DFT results

PbGe3O8 (P-3m1, trigonal) was studied in r²SCAN+rVV10, where its net spin moment equals 0.0 μ_B/atom.

Within HSE06, gamma-InSe is found to have a calculated lowest direct bandgap of 1.15 eV. Experiment gives it a smallest direct gap of 1.35 eV (rhombohedral).

Within HSE06, In7As5Te3 (Cc, monoclinic) is found to have a calculated lowest direct bandgap of 0.34 eV and a calculated band gap in the presence of spin-orbit coupling of 0.26 eV.

A (21-30)-oriented surface of ordered Ta0.75Nb0.25N (P-6m2, hexagonal) was studied in r2SCAN, where its surface energy per unit area equals 3.2 J/m².

Within r2SCAN, ordered Ti3Sn2W1.5Mo0.5O16 (P1, triclinic) is found to have a modulus of rigidity (G) of 31 GPa and a Young's modulus E of 82 GPa.

NiCrP2S6 (P21, monoclinic) was studied in r²SCAN+rVV10, where its heat of formation equals -0.5 eV atom⁻¹.

Within r²SCAN+rVV10, 6R-TaS2 (R3m, rhombohedral) is found to have a heat of formation of -1.2 eV atom⁻¹. When TaS2 (phase not stated) is measured, the formation enthalpy is -84.6 kcal/mol (298 K).

The (001) surface of NbAu2 (I4/mmm) was studied in r2SCAN, where its work function φ equals 4.3 eV.

Bi13O20 (P23, cubic) was studied in r2SCAN, where its heat of formation equals -1.2 eV atom⁻¹.

Within r²SCAN+rVV10, MoIn26SnP26 (F-43m, cubic) is found to have a net spin moment of 0.0 μ_B/atom.

wakefieldite (YVO4) was studied in a fit to the RPA's screening (on r²SCAN's bands), where its screening wavenumber equals 1.39 Å⁻¹.

ordered Cs1.875Na0.125PdI2Cl4 (Cm, monoclinic) was studied in HSEsol, where its calculated electronic band gap equals 1.9 eV.

Within r2SCAN, the (110) surface of Y3Ni8 (Im-3m) is found to have a surface energy per unit area of 1.6 J/m².

NaSnP (R3m, rhombohedral) was studied in the RPA on parting layers (on PBEsol's orbitals, with r²SCAN+rVV10's spacing and relaxation), where its exfoliation energy in the random phase approximation equals 74.1 meV/Å^2.

Ca3GeSe2S2 (Pmn21) was studied in r²SCAN+rVV10, where its volume equals 24 Å³/atom.

Pb2ThO4 (I4/mmm, tetragonal) was studied in r2SCAN, where its splitting between the spin-up and spin-down conduction band minima equals 0.00 eV, its splitting between the lowest and next conduction bands at the conduction band minimum equals 3.04 eV, its smallest energy separation to the next band among states near the valence band maximum equals 0.81 eV, its hole effective mass in the lightest direction equals 0.66 m0, its largest principal effective mass of holes equals 1.57 m0 and its splitting between the spin-up and spin-down valence band maxima equals 0.00 eV.

A (1 0 1)-oriented surface of LuCoSi (Pnma, orthorhombic) was studied in RPBE, where its N adsorption energy (RPBE) equals -0.87 eV.

Within r2SCAN, LaY4Pd14 (P-1) is found to have a volume of 18 Å³/atom.

Within LDA, LaGaN (P4/nmm, tetragonal) is found to have a volume of 17 Å³/atom.

A neutral Ni vacancy in TaNi2Pd (P4/nmm) (Ni-rich) was studied in r2SCAN, where its defect formation enthalpy ΔHf equals 1.6 eV.

The (010) surface of KNaCuSi4O10 (P-1) was studied in r2SCAN, where its surface energy per unit area equals 0.6 J/m².

Within r2SCAN, Sc5Ta2N5 (I4/mmm, tetragonal) is found to have a modulus of rigidity (G) of 126 GPa and a Young's modulus E of 312 GPa.

Within r2SCAN, Hf4Ti10N15 (P4/n, tetragonal) is found to have a volume of 10 Å³/atom.

Within r2SCAN, MgHf3N4 (Pm-3m) is found to have a volume of 11 Å³/atom.

SrHf2O5 (Amm2, orthorhombic) was studied in r2SCAN, where its modulus of rigidity (G) equals 76 GPa and its Young's modulus E equals 199 GPa.

A (0001)-oriented surface of ordered W0.5Mo0.5Se1.5S0.5 (P-6m2, hexagonal) was studied in r2SCAN, where its surface energy per unit area equals 0.0 J/m².

Within HSE06, MgZnSnIrSbO8 (P21, monoclinic) is found to have a heat of formation of -1.5 eV atom⁻¹.

Ca6MgO7 (R-3m) was studied in r2SCAN, where its heat of formation equals -3.2 eV atom⁻¹.

A (10-12)-oriented surface of Zr4CuAl7 (P-3m1, trigonal) was studied in r2SCAN, where its surface energy per unit area equals 1.9 J/m².

Within r²SCAN+U+rVV10, MgNiO3 (P-31c) is found to have a volumetric mass density of 4.71 g cm⁻³ and a formation energy with respect to competing phases of 92 meV/atom.

Within r²SCAN+U, Ni11O12 (C2) is found to have a heat of formation of -1.1 eV atom⁻¹.

LiYH4 (Pban, orthorhombic) was studied in HSEsol, where its heat of formation equals -0.6 eV atom⁻¹.